{"formula": "reaction Ru(cymene)(tmm)* → Ru(tmm)* + cymene* on Ru(0001) precovered with 7.5 O per nm²", "case": "1.59 nm² cell, cymene: p-cymene, tmm: trimethylenemethane", "xc": "harmonic transition-state theory on r2SCAN+rVV10//rev-vdW-DF2", "remark": "the same calculation in rev-vdW-DF2 missed its lab check on clean surfaces' barriers; the path may rise further; any barrier to entering the layer is left out; only an estimate, as no saddle converged; may be too fast, as any rise to the separated fragments isn't counted", "decadic logarithm of the reactive sticking coefficient at 300 °C in the absence of blocking by the layer": -2.7}
{"formula": "the reaction Ir(CH2CHCH2)(CO)3* → Ir(CH2CHCH)(CO)3* + H* on Ir(111) precovered with 7.4 O per nm²", "case": "1.61 nm² cell", "xc": "harmonic transition-state theory on optB88-vdW//rev-vdW-DF2", "remark": "the same calculation in rev-vdW-DF2 missed its lab check on clean surfaces' barriers; the barrier may be far too high, as the path may not begin at the reactant's lowest pose; may be too fast, as any rise to the separated fragments isn't counted", "decadic logarithm of the reactive sticking coefficient at 300 °C in the absence of blocking by the layer": 0.0}
{"formula": "bond-breaking step HCHO* → CH₂* + oxygen adatom on molybdenum (110) with a preadsorbed CH₂CHCHCH₂ density of 1.8 nm⁻²", "case": "1.12 nm² cell", "xc": "harmonic transition-state theory on r2SCAN+rVV10//rev-vdW-DF2", "remark": "the same calculation in rev-vdW-DF2 missed its lab check on clean surfaces' barriers; the layer has a lower arrangement that the search missed; any barrier to entering the layer is left out", "decadic logarithm of the reactive sticking coefficient at 300 °C in the absence of blocking by the layer": 0.0}